First-principles data

| Compound | Space group | Case | Method | Remark | Result |
|---|---|---|---|---|---|
| non-crystalline In-Zn oxide of metal composition In:Zn = 1:1 | - | In atom (bonded to 6 O at 2.10 to 2.49 Å), quenched structure 3, no defects | r²SCAN | such values missed their lab check, which had only other elements; a learned potential made the glass | C_Q(¹¹⁵In) -224 MHz; ηQ 0.76 |
| first transition state in the aqueous cleavage of the Si-O bond of Si(OSiH3)3-OH (a cluster model of SiO2) by NH2OH (by its O) | - | 3 further explicit waters, etchant at 1 mol/L, associative path; at this point: Si-O forms | ωB97M-V/SMD//B3LYP-D4 | - | Wiberg bond index of the Si–O bond to the leaving group 0.80; IAO net charge q(Si) of the central atom 1.89 e; partial charge on the leaving oxygen from intrinsic atomic orbital analysis -0.91 e; Wiberg index for the partially formed Si-O bond 0.16 |
| gaseous ReCp(CO)2(N2) | - | - | ωB97M-V//PBE0-D3(BJ) | - | spin multiplicity of the ground state 1 |
| amorphous Si3N4 with 4.3 F and 4.3 NH per nm² | - | reaction Mo(CO)6 → Mo(CO)5* + CO, 1.16 nm² cell, gas at 10 Pa | transition-state theory on rev-vdW-DF2//r2SCAN+rVV10 | this method missed its lab check on sticking probabilities; its edge-sharing tetrahedra may be unusually reactive; one patch of a glass that a learned potential made; the slab has a lower form | Arrhenius activation energy at 250 °C, relative to the adsorbed state 1.37 eV; log10 of the rate constant from the adsorbed state in s⁻¹ at 250 °C -0.1; lg(k_rev/s⁻¹), T = 250 °C 6.1; log10 of the probability of reaction per gas-surface collision at 250 °C -13.2 |
| Ti(N(CH3)2)Cp adsorbed on Si-terminated TiSi(210) (axes b < c < a) | - | - | r2SCAN+rVV10//rev-vdW-DF2 | the same calculation in rev-vdW-DF2 missed its lab check | formation energy relative to Ti(s), CH4(g), NH3(g) and H2(g) 5.26 eV |
| alpha-quartz silicon(IV) oxide | - | Nb_Si center, ground-state configuration in each charge state | r²SCAN | not checked against measurements | V_rel (q = +1, EF = VBM) 12.4 Å^3; defect relaxation volume in charge state +1 at EF = E_CBM 27.3 Å^3; strain derivative of the defect formation energy, dE_f/dε, for biaxial tension in the (001) plane, q = +1, EF at the VBM -43 meV/%; strain derivative of the defect formation energy for uniaxial stress along [100] (tensile strain positive), charge state +1, EF at the VBM, minimum over defect orientations -36 meV/%; formation energy change per unit tensile strain under [100] uniaxial stress, highest value over orientations, q = +1, EF at the valence band maximum 18 meV/% |
| polar orthorhombic (Pca21) Hf0.5Zr0.5O2 with La on 12.5% of the cation sites, Ce on 6.25% of the cation sites and compensating vacancies on 3.12% of the O sites | - | stress-free, one quasi-random Hf13Zr13La4Ce2O62 cell, single domain, axis 1 the long one and 3 along the polarization as counted from fluorite | HSE06 | not checked against measurements; the polar phase is strongly distorted | piezoelectric coefficient e33 -0.87 C/m2; piezoelectric coefficient e31 -1.06 C/m2; piezoelectric coefficient e32 -1.01 C/m2; piezoelectric coefficient e15 0.06 C/m2; piezoelectric coefficient e24 0.37 C/m2 |
| the gas-phase dissociation InMe(vinyl)⁻ → In(vinyl)⁻ + CH3 | - | - | ωB97M-V//ωB97X-D3(BJ) | not checked against measurements | ΔE of dissociation at 0 K 2.28 eV |
| hydrogen interstitial (H_i) in a-In-Ga-Zn-O with In:Ga:Zn = 5:1:3 | - | model 5 (168 atoms/cell), Fermi level at EC, reservoir ½H2 | r²SCAN | a learned potential made the glass; not checked against measurements | formation energy of the energetically most favourable site, charge +1 -1.80 eV; defect formation energy at the lowest-energy site (q = -1, only the hydride counted for q = -1) 1.18 eV |
| amorphous InGaZnO4 of low density (5.24 g/cm³) | - | O atom (neighbours Ga at 1.87 Å (which has 4 O), Zn at 2.08 Å (4 O), Zn at 2.13 Å (4 O), In at 2.19 Å (6 O)), defect-free, quenched sample 2, 1 eV broadening, energy scale calibrated to ZnO's measured peak | LAK with a full core hole on r2SCAN geometries | not checked against measurements; a learned potential made the glass | O K-edge XAS peak cross-section (1st of 3 peaks) 1.19 Mb; X-ray absorption cross-section σ at the 2nd of 3 O K-edge peaks 0.95 Mb; O K-edge XANES intensity at the top of peak 3 of 3 (as a cross section) 0.76 Mb |
| a free-standing (100) film of 9 cation layers cut from rock salt (Fm-3m) MgO | - | bare | r2SCAN+rVV10 | not checked against measurements | cation Bader charge averaged over cation layer 1 on both sides (layer 1 = outermost) 1.68 e; cation Bader charge averaged over cation layer 2 on both sides (layer 1 = outermost) 1.67 e; cation Bader charge averaged over cation layer 3 on both sides (layer 1 = outermost) 1.67 e; cation Bader charge averaged over cation layer 4 on both sides (layer 1 = outermost) 1.67 e; cation Bader charge averaged over cation layer 5 on both sides (layer 1 = outermost) 1.67 e |
| gas-phase dissociation SiCl3(OSiMe3)⁺ → SiCl3 + OSiMe3⁺ (rearranged) | - | - | ωB97M-V//ωB97X-D3(BJ) | not checked against measurements | ΔE of dissociation at 0 K 2.26 eV |
| Zr5AlPb3 | P6_3/mcm | r2SCAN-relaxed structure | r²SCAN | - | a-axis ρ₀λ figure of merit in the constant-mean-free-path approximation 39.9 ×10⁻¹⁶ Ω m²; c-axis ρ₀λ figure of merit in the constant-mean-free-path approximation 12.5 ×10⁻¹⁶ Ω m²; resistivity times electron mean free path (same λ for all states, from the directional mean of the conductivity) 23.1 ×10⁻¹⁶ Ω m² |
| antipolar Pbca Hf0.5Zr0.5O2 co-doped with 12.5% Gd and 6.25% Ge on the cation sublattice and charge-compensated by 3.12% vacancies on the O sublattice | - | σ = 0, single SQS configuration, Hf13Zr13Gd4Ge2O62 | HSE06 on r2SCAN+rVV10 geometries | not checked against measurements | ΔE relative to the polar Pca2_1 phase 13.6 meV per formula unit |
| isolated slab of 6 cation layers cleaved from bulk rutile TiO2 (P42/mnm) along the (101) plane | - | relaxed in-plane lattice parameters, as-cut surface areas, clean surfaces | HSE06 on r2SCAN+rVV10 geometries | not checked against measurements; the k-mesh can miss a band edge | E_vac − E_VBM averaged over both surfaces 7.70 eV; mean electron affinity of the two faces 4.11 eV; theoretical band gap Eg (counting any surface states) 3.59 eV |
| uncovered (0001) face of ruthenium | - | O atom (bonded to H and C, and to Ru of the surface) of intact adsorbed iPrOH, at a coverage of 0.99/nm² | r2SCAN ΔSCF on r2SCAN+rVV10 geometries | not checked against measurements | core-level O 1s binding-energy shift (relative to O bonded to H and C in gaseous iPrOH, after adding the adsorbate-free surface's work function) -0.65 eV; initial-state part of the O 1s shift (relative to O bonded to H and C in gaseous iPrOH, after adding the adsorbate-free surface's work function) 2.57 eV; final-state (screening) part of the O 1s shift (relative to O bonded to H and C in gaseous iPrOH, after adding the adsorbate-free surface's work function) -3.22 eV |
| gaseous TaCl4 | - | name: tantalum tetrachloride | ωB97M-V//ωB97X-D3(BJ) | - | tantalum 5d content of the orbital vacated by vertical electron removal 65 %; chlorine 3p content of the orbital vacated by vertical electron removal 26 %; proportion of the orbital vacated on vertical ionisation lying outside the occupied shells of the free atoms 6 %; root-mean-square (RMS) radius of the orbital from which the electron is removed in vertical ionization 1.7 angstrom |
| non-crystalline Ga-Zn oxide of metal composition Ga:Zn = 1:5 | - | Zn atom (neighbours O at 1.83, 1.91 and 1.96 Å; nearest metal Zn at 2.94 Å; 2.34 Å from the defect) at an O vacancy (charge +1; the missing O was bonded to 5 Zn; nearest metals Zn at 2.2 Å, Zn at 2.2 Å, Zn at 2.3 Å, Zn at 2.4 Å and Zn at 2.7 Å) | HSE06 on r2SCAN geometries | not checked against measurements; a learned potential made the glass; it may ionize in a larger cell; the isotropic part lacks core polarization; this form is never the stable one in HSE06 | a_iso(⁶⁷Zn) 13.7 MHz; ⁶⁷Zn hyperfine tensor eigenvalue closest to zero 10.9 MHz; intermediate-magnitude ⁶⁷Zn A-tensor principal component 12.6 MHz; largest-magnitude principal value of the ⁶⁷Zn hyperfine tensor 17.5 MHz |
| clean (001)-oriented C54 TiSi2 surface | - | Al atom (bonded to 3 C, and to Si and Ti of the surface) of intact adsorbed AlEt3, at a coverage of 0.64/nm² | r2SCAN+rVV10 | the thin slab distorts; the surface is metastable, as it has a lower form | shortest Al–C bond 2.00 angstrom; max. Al-C bond distance 2.08 angstrom; distance from adsorbate Al to the bonded surface Si atom 2.54 angstrom; distance from adsorbate Al to the bonded surface Ti atom 2.97 angstrom; vertical distance above the highest heavy atom of the adsorbate-free surface 2.4 angstrom |
| m-HfO2(001) surface hydroxylated with 7.6 bridge-bonded OH per nm² | - | reaction O-H* + (O)2Hf(NMe2)2* → (O)3Hf(NMe2)* + HNMe2 (later ligand exchange; following O-H* + Hf(NMe2)4 → O-Hf(NMe2)3* + HNMe2 and then O-H* + O-Hf(NMe2)3* → (O)2Hf(NMe2)2* + HNMe2; the grafted Hf is bonded to three O of the surface), periodic surface cell, 1.06 nm² | transition-state theory on HSE06-D3(BJ)//r2SCAN+rVV10 | r2SCAN+rVV10 missed its lab check on barriers; may be largely strain | log10(k/s⁻¹) at 100 °C 4.9; log10(k/s⁻¹) at 200 °C 6.8; log10(k/s⁻¹) at 300 °C 8.0; log10(k/s⁻¹) at 400 °C 8.8 |
| free pair of neutral calcium and molybdenum atoms | - | lowest potential curve found, separated-atom asymptote set to zero | scalar-relativistic Hartree-Fock | not checked against measurements | energy relative to the separated atoms at R = 2 Å 5.263 eV; energy relative to the separated atoms at R = 2.2 Å 3.314 eV; energy relative to the separated atoms at R = 2.4 Å 2.029 eV; energy relative to the separated atoms at R = 2.6 Å 1.184 eV; energy relative to the separated atoms at R = 2.8 Å 0.636 eV |
| gas-phase reaction SeHCl → SeCl + H | - | - | a collision-limit estimate on CCSD(T)//PBE0-D3(BJ) | not checked against measurements | upper bound on log10(k∞/s⁻¹) at 200 °C -17.5; upper bound on log10(k∞/s⁻¹) at 300 °C -11.7; upper bound on log10(k∞/s⁻¹) at 400 °C -7.6 |
| the reaction Mo(OH)* → MoO* + H* on Mo(321) | - | - | harmonic transition-state theory on optB88-vdW//rev-vdW-DF2 | the same calculation in rev-vdW-DF2 missed its lab check on barriers | log10 of the forward rate constant in s⁻¹ at 200 °C 5.0; log10 of the forward rate constant in s⁻¹ at 300 °C 6.4; log10 of the forward rate constant in s⁻¹ at 400 °C 7.4; log₁₀(k_−1/s⁻¹), reverse step, per site with θ = 1 for each reacting adsorbate, T = 300 °C -4.7 |
| interstitial H in amorphous In-Ga-Zn oxide (In:Ga:Zn = 2:2:1) | - | - | HSE06 | a learned potential made the glass; the activation energy is too high, to judge by measurements | inter-sample standard deviation of the long-range activation barrier for migration from the deepest site, charge state +1 0.11 eV |
| Si4O5N2/Si(001) stack | - | Si atom (bonded to 1 H at 1.49 Å, 2 O at 1.62 to 1.64 Å and 1 Si at 2.48 Å; bonded to the added H; 0.1 Å into the Si from the interface) at interstitial H (charge 0; spin moment 1 μB; 0.4 Å into the Si from the interface) in a stack | PBEsol ΔSCF on HSE06 geometries | atoms' shifts narrowly missed their lab check; one small model of the interface; the frozen core made Si's shifts 12% too large in test molecules | Si 2p binding-energy shift excluding final-state screening, vs. the same atom with no defect -0.33 eV; screening part of the defect-induced Si 2p core-level shift (same atom, with vs. without the defect) 0.15 eV |
| the gas-phase reaction Mo(CO)5(NCMe) → Mo(CO)5 + MeCN | - | NCMe: acetonitrile | a collision-limit estimate on ωB97M-V//PBE0-D3(BJ) | not checked against measurements | upper bound on log10(k∞/s⁻¹) at 200 °C 5.1; upper bound on log10(k∞/s⁻¹) at 300 °C 7.4; upper bound on log10(k∞/s⁻¹) at 400 °C 9.0 |
| cyclo[CH(SiI3)CHCHCHCH]* ⟶ (Cp)* + SiI3* on CoSi(100) with mixed Co/Si termination | - | - | harmonic transition-state theory on optB88-vdW//rev-vdW-DF2 | the same calculation in rev-vdW-DF2 missed its lab check on barriers | log10 of the forward rate constant in s⁻¹ at 200 °C 7.6; log10 of the forward rate constant in s⁻¹ at 300 °C 8.7; log10 of the forward rate constant in s⁻¹ at 400 °C 9.4; log₁₀(k_−1/s⁻¹), reverse step, per site with θ = 1 for each reacting adsorbate, T = 300 °C -3.8; reactive sticking coefficient at 300 °C (log10) 0.0 |
| gas-phase dissociation InBr3(py) → InBr2(py) + Br | - | py: pyridine | r2SCAN-D4//ωB97X-D3(BJ) | not checked against measurements | BDE(0 K) 3.44 eV |
| surface step CH3C(O)N* + O* → CH2C(O)N* + OH* on the (111) face of copper | - | - | RPBE//rev-vdW-DF2 | - | ΔE‡ from the separately adsorbed reactants 1.30 eV |
| fluorinated β-Ga2O3(010), with 11.6 F per nm² | - | ligand transfer F* + Zn(C2H5)2 → C2H5* + ZnF(C2H5), which hands C2H5 to a top Ga atom (originally bonded to 3 F and 2 O), 1.37 nm² cell | HSE06-D3(BJ)//r2SCAN+rVV10 | r2SCAN+rVV10 missed its lab check on barriers; no saddle was found; the barrier from the intact adsorbed state is unknown; the product has a lower form; the surface is metastable, as it has a lower form | effective barrier including desorption, defined as the largest rise from any state to a later state 2.30 eV |
| HF-induced Si–O scission of Si(NH2)2(OH)-OSiH3 (SiON cluster model) in water | - | 1 M etchant, 3 more waters treated explicitly, associative channel | ωB97M-V/C-PCM//B3LYP-D4 | this method missed its lab check | reactant-complex free energy at 25 °C, referenced to the free reactants 0.5 kJ/mol; first transition-state free energy referenced to the reactants at infinite separation (silicon–oxygen bond formation, 25 °C) 33.4 kJ/mol; Gibbs free energy of the first intermediate (adduct) relative to the separated reactants at 25 °C 1.3 kJ/mol; G(TS2, 2 H transfers) − G(separated reactants) at 25 °C 17.4 kJ/mol; relative Gibbs energy of the adduct INT2 (25 °C, separated reactants as zero) -3.0 kJ/mol; Gibbs energy ΔG of transition state 3 (involving 3 hydrogen transfers) at 25 °C referenced to the reactants at infinite separation 20.6 kJ/mol |
| amorphous mixed oxide of indium, gallium and zinc in the atomic proportions 1:3:6 | - | O atom (bonded to 4 Zn; 3.24 Å from the defect) at an O vacancy holding two H (charge +2; as one H on metal and a hydroxyl; the missing O was bonded to 1 Ga and 3 Zn; nearest metals Ga at 1.8 Å, Zn at 2.1 Å, Zn at 2.3 Å, Zn at 2.8 Å and Zn at 3.3 Å) | r²SCAN | such values missed their lab check; a learned potential made the glass; the structure isn't a minimum in HSE06 | ¹⁷O quadrupole coupling constant (C_Q) -2.35 MHz; ηQ 0.39 |